First-principles data

Task: estimate the r²SCAN+rVV10 with HSE06 band edges result for the Ir(111)–SrHfO$_{3}$(001) interface.
Answer: electron barrier 2.68 eV

Task: estimate the r²SCAN+rVV10 with HSE06 band edges result for P6/mmm NbB2(10-11) on Ia-3 Lu2O3(110) (remark: this method failed a lab check: a barrier's change between two metals on one substrate).
Answer: electron barrier 2.03 eV and hole barrier 3.69 eV

Q: What does r²SCAN+rVV10 with HSE06 band edges give for fluorite-type PtIn$_{2}$(111) on top of tetragonal Ba$_{2}$ZnN$_{2}$(101), lattice match 2 (remark: this method failed a lab check: a barrier's change between two metals on one substrate)?
A: The electron barrier is 0.112 eV and the hole barrier is 1.07 eV.

Q: What does r²SCAN+rVV10 with HSE06 band edges give for monolayer GeSe on NbC(100) (remark: this method failed a lab check: a barrier's change between two contacts, against spectra)?
A: The electron barrier is 0.523 eV and the hole barrier is 1.35 eV.